First-principles data

Task: estimate the HSEsol result for Na4Li7Cu3SiTe9 (C2221).
Answer: V/N 23.6 Å³ per atom